Computed values

| formula | space group | system | method | remark | result |
|---|---|---|---|---|---|
| Ga4SnSb2Te | I-42m | (103) surface | r²SCAN+rVV10 | - | surface energy γ 0.70 J/m2 |
| Mg2Ag5Zn5 | C2/m | (311) surface | r²SCAN+rVV10 | - | surface energy γ 1.10 J/m2 |
| HfPt3 | Pmmn | - | DFT (r2SCAN) | - | shear modulus 91 GPa; Young modulus 242 GPa |
| Sm2Zr2O7 | Fd-3m | - | hybrid DFT (HSE06) | 4f levels left out | calculated smallest direct gap 4.89 eV; calculated band-gap energy (incl. SOC) 4.84 eV |
| CoPt3 | Pm-3m | (111) surface | DFT (r2SCAN) | on (111), S next to Co and Pt, H to Pt | DFT-r2SCAN energy of side-by-side H2S dissociation products -1.24 eV |
| ScGe2 | Cmcm | - | r²SCAN+rVV10 | - | theoretical density 5.79 g/cm³; decomposition energy ΔE_d (compound minus competing phases) 5 meV per atom; cohesion energy 4.72 eV atom⁻¹; D(E_F) 0.35 per eV per atom |
| anti-bixbyite Zn3N2 | - | B interstitial defect | DFT (r2SCAN) | - | ΔV on adding one B atom 19.3 Å3; change in total magnetic moment of the cell on adding one B atom 0.00 μ_B |
| Th4SbTe3 | P4/mmm | - | DFT (r2SCAN) | - | magnetic moment per atom 0.00 Bohr magnetons per atom |